Calculations on Zn4Si3GeO12 (P-1) (at 7.5 GPa) with HSE06 yield a V/N of 8.3 Å³/atom.

With r2SCAN+D3(BJ), we obtain for In2SeS (P-3m1) a V/N of 28.0 Å³/atom.

Calculations on tetragonal CdRuNi2C (P4/mmm, tetragonal) ([100] axis strained uniaxially by +1.5%) with HSE06 yield a V/N of 12.0 Å³/atom.

Calculations on orthorhombic CuZnGa2 (Cmcm, orthorhombic) with r2SCAN yield a V/N of 15.3 Å³/atom.